Simulation summary

monoclinic gold iridium tungsten selenide Au₂IrWSe₆ (space group P2₁/m) / r²SCAN+rVV10 / E_f: -0.26 eV per atom
tetragonal Fe₃Rh₄In intermetallic (space group P4/mmm) / DFT-r2SCAN / formation energy ΔE_cp relative to the most competing phases: 18 meV atom⁻¹ / density of states at the Fermi level: 0.63 per eV per atom